First-principles data

Task: estimate the DFT-LDA result for a (10-10)-oriented surface of HfZr2CN2 (P-3m1, No. 164) (11.2 Å thick).
Answer: DOS within ~0.2 eV of EF 0.333 states/eV per atom

Task: estimate the GGA-PBEsol result for ZnCd2Sn3O6 (Cm, No. 8).
Answer: effective mass of electrons 0.19 m_e

Q: What does SevenNet-l3i5 (machine-learned potential) give for Co6Fe4NiPt (Fmm2)?
A: The atomic volume is 11.4 A^3/atom.

Q: What does PBE+D3(BJ) give for Ta2Se3Te (P3m1, No. 156)?
A: The DOS within ~0.4 eV of EF is 0.578 states/eV per atom.

Q: What does DFT-LDA give for a neutral Mo-on-Se antisite defect (site 2 of 3) in TaMoSe3Te (P3m1, No. 156) (24-atom supercell)?
A: The DOS within ~0.4 eV of EF is 0.316 states/eV per atom.

Q: What does HSE06@PBE give for a (11-20)-oriented surface of PbCdSSe (R3m, No. 160) (8.1 Å thick)?
A: The ionization potential is 5.28 eV.

Task: estimate the r2SCAN meta-GGA result for a (110)-oriented surface of YPtBi (F-43m, No. 216) (11.9 Å thick).
Answer: ionization potential 3.66 eV

Q: What does GGA-PBE give for Fe substituting for Pt in BaPtSb (P-6m2) (1 in 8)?
A: The substitution energy E_sub is 1.80 eV.